DFT results

rhombohedral Ge1 S15 Ta8 (R3m) by rev-vdW-DF2 → density of states N(E) averaged over approximately E$_F$ ± 0.4 eV 0.519 states/eV per atom
Sc6Ru5Co (Immm) by DFT-PBEsol → ΔH$_f$ -0.5 eV/atom
hexagonal C1 Nb2 Si1 (11$\bar{2}$0) surface (P6$_3$/mmc), t$_{film}$ = 8.0 Å by r²SCAN+D3(BJ)+SOC → density of states N(E) averaged over approximately E$_F$ ± 0.2 eV 0.447 states/eV per atom
cubic F6 K2 Na1 Zn1 (1 1 0) surface (Fm$\bar{3}$m), t$_{film}$ = 11.7 Å by DFT-PBEsol → work function 7.5 eV